Simulation summary

| crystal | functional | remark | harmonic free energy of adsorption at 10 Pa and 200 °C [eV] | harmonic free energy of adsorption at 10 Pa and 300 °C [eV] | harmonic free energy of adsorption at 10 Pa and 400 °C [eV] |
|---|---|---|---|---|---|
| Al(CH3)2F adsorbed on Mo(111) | rev-vdW-DF2 | this method missed its lab check on binding energies | -1.60 | -1.30 | -1.01 |